Computed values

According to r2SCAN+rVV10, wurtzite aluminium antimonide has a phonon cut-off frequency ν_max of 338 1/cm, a frequency of the uppermost LO branch as q → 0 of 337 1/cm, a mean vibrational frequency of 199 1/cm, a first-moment Debye temperature of 382 K, a largest phonon DOS gap of 138 1/cm and a ZPE of 37.1 meV atom⁻¹. As measured, AlSb (F-43m) has a zone-centre LO phonon of 42 meV, or 339 cm⁻¹ (infrared reflectivity). As measured, AlSb (zincblende, F-43m) has a Debye temperature of 292 K (300 K). According to r2SCAN+rVV10 and r2SCAN, NaHoSe2 [R-3m] has a vibrational frequency with the highest IR intensity of 148 1/cm, a band strength A of the most intense IR absorption of 507 km/mol, a sum of IR intensities of 877 km/mol and a highest polar LO phonon frequency of 227 1/cm. According to r²SCAN, tetragonal Ba₂CuWO₆ [I4/mmm] (at 300 K) has a phononic part of the thermal conductivity of 5.1 W m⁻¹ K⁻¹, an isotopically pure κ_ph of 5.1 W m⁻¹ K⁻¹, a lattice contribution to the thermal conductivity with 100 nm grains of 3.9 W m⁻¹ K⁻¹, a lattice thermal diffusivity (D_lat) of 2.0 mm²/s, a volumetric heat capacity at constant volume of 2.50 MJ/(m³ K) and an anharmonic linewidth/frequency (heat-capacity-weighted, %) of 2.1. According to r²SCAN, rhombohedral SnTaV₃O₁₂ [R3c] has a highest polar LO phonon frequency of 1054 1/cm. At the r2SCAN+rVV10 level, CoTaTe2 [P3m1] (at 300 K) shows a phononic part of the thermal conductivity of 14 W m⁻¹ K⁻¹, an isotopically pure κ_ph of 15 W m⁻¹ K⁻¹, a lattice contribution to the thermal conductivity with 100 nm grains of 7.3 W m⁻¹ K⁻¹, a lattice thermal diffusivity (D_lat) of 8.7 mm²/s, a volumetric heat capacity at constant volume of 1.65 MJ/(m³ K) and an anharmonic linewidth/frequency (heat-capacity-weighted, %) of 0.73. At the r²SCAN level, monoclinic SrMg₂Al₂N₄ [Cm] shows a vibrational Helmholtz free energy at 50 K of 78 meV atom⁻¹, a vibrational Helmholtz free energy at 100 K of 77 meV atom⁻¹, a vibrational Helmholtz free energy at 200 K of 70 meV atom⁻¹, a vibrational Helmholtz free energy at 298 K of 58 meV atom⁻¹, a vibrational Helmholtz free energy at 600 K of -14 meV atom⁻¹ and a vibrational Helmholtz free energy at 1000 K of -164 meV atom⁻¹. According to r²SCAN, orthorhombic Sc₃BO₆ [Cmc2₁] (at 600 K) has a third-order anharmonic force in classically sampled thermal configurations as a percent of the harmonic force of 17, a % of heat-carrying phonon scattering from 4ph processes of 11 and a percentage of lattice thermal conductivity from wave-like tunnelling of 30. According to r²SCAN, triclinic Rb₂UO₂Cl₄·2H₂O [P1̄] has a vibrational frequency with the highest IR intensity of 3744 1/cm, a band strength A of the most intense IR absorption of 1278 km/mol, a sum of IR intensities of 5048 km/mol and a highest polar LO phonon frequency of 3755 1/cm.